Simulation summary

According to learned potential, on a structure that it relaxed and DFT didn't, the (10$\bar{1}$0) facet of hexagonal Fe$_3$Hf (space group #194) has an adsorption energy of C by a learned potential, on a structure that it relaxed and DFT didn't of 0.81 eV, an adsorption energy of O by a learned potential, on a structure that it relaxed and DFT didn't of -2.95 eV and an adsorption energy of C less that of O by a learned potential, on a structure that it relaxed and DFT didn't of 3.758 eV. At the learned potential, on a structure that it relaxed and DFT didn't level, the (10$\bar{1}$2) facet of trigonal GaCo$_4$Fe (space group #156) (slab: large) shows an adsorption energy of C by a learned potential, on a structure that it relaxed and DFT didn't of 1.64 eV, an adsorption energy of O by a learned potential, on a structure that it relaxed and DFT didn't of -0.44 eV and an adsorption energy of C less that of O by a learned potential, on a structure that it relaxed and DFT didn't of 2.088 eV. According to learned potential, on a structure that it relaxed and DFT didn't, the (10-11) surface of Chevrel phase InMo6Se8 (space group R-3) (slab: large) has an adsorption energy of C by a learned potential, on a structure that it relaxed and DFT didn't of 4.71 eV, an adsorption energy of O by a learned potential, on a structure that it relaxed and DFT didn't of 1.98 eV and an adsorption energy of C less that of O by a learned potential, on a structure that it relaxed and DFT didn't of 2.722 eV. According to learned potential, on a structure that it relaxed and DFT didn't, the (010) facet of orthorhombic PbAuPd (space group #63) has an adsorption energy of C by a learned potential, on a structure that it relaxed and DFT didn't of 4.345 eV, an adsorption energy of CH3 by a learned potential, on a structure that it relaxed and DFT didn't of 1.37 eV and an adsorption energy of C less that of CH3 by a learned potential, on a structure that it relaxed and DFT didn't of 2.98 eV. At the learned potential, on a structure that it relaxed and DFT didn't level, the (111) facet of cubic Co$_2$Mo$_4$C (space group #227) (slab: large) shows an adsorption energy of C by a learned potential, on a structure that it relaxed and DFT didn't of 1.11 eV, an adsorption energy of O by a learned potential, on a structure that it relaxed and DFT didn't of -1.52 eV and an adsorption energy of C less that of O by a learned potential, on a structure that it relaxed and DFT didn't of 2.63 eV. At the learned potential, on a structure that it relaxed and DFT didn't level, the (110) facet of Heusler VCo$_2$Si (slab: large) shows an adsorption energy of C by a learned potential, on a structure that it relaxed and DFT didn't of 1.04 eV, an adsorption energy of O by a learned potential, on a structure that it relaxed and DFT didn't of -1.52 eV and an adsorption energy of C less that of O by a learned potential, on a structure that it relaxed and DFT didn't of 2.557 eV.